1. TlSb3O4I2 [Amm2]: r2SCAN average volume per atom 22 Å^3/atom
2. Ca6HgSI6Cl6 [R-3]: r2SCAN average volume per atom 33 Å^3/atom
3. NdNiAs [P6_3/mmc]: r2SCAN average volume per atom 20 Å^3/atom
4. BaYTe2 [R-3m]: r2SCAN+rVV10 average volume per atom 35 Å^3/atom
5. LiW4O8 [P-4]: r2SCAN average volume per atom 10 Å^3/atom
6. pyrochlore Lu2Ti2O7 [Fd-3m]: r2SCAN average volume per atom 11 Å^3/atom
7. CsY3Zn4Te2 [R-3m]: r2SCAN average volume per atom 28 Å^3/atom
8. K2SnTe5 [I4/mcm]: r2SCAN+rVV10 average volume per atom 34 Å^3/atom
9. Rb2Pb2Si4O11 [C2]: r2SCAN average volume per atom 17 Å^3/atom
10. ZrSn2 [Fddd]: r2SCAN+rVV10 average volume per atom 23 Å^3/atom
11. Y2CuAg2 [I4/mmm]: r2SCAN average volume per atom 21 Å^3/atom
12. Rb2K2MgP2 [R-3m]: r2SCAN+rVV10 average volume per atom 38 Å^3/atom